First-principles data

With DFT (r2SCAN), we obtain for Pd3S4 (Fd-3m, No. 227) a crystallographic density D_x of 5.87 g/cm^3, a decomposition energy ΔE_d (compound minus competing phases) of 89 meV/atom, a cohesive energy of 3.77 eV atom⁻¹ and an electronic DOS g(E_F) of 0.28 per eV per atom.
Calculations on MnCoGa (I-4m2) with DFT (r2SCAN) yield a bulk modulus of 116 GPa.
With DFT (r2SCAN), we obtain for the (103) surface of LaMn2Si2 (I4/mmm) a vacuum work function of 3.55 eV.
Calculations on VB2O4 (P21) with r²SCAN+U yield a theoretical bandgap energy of 3.15 eV.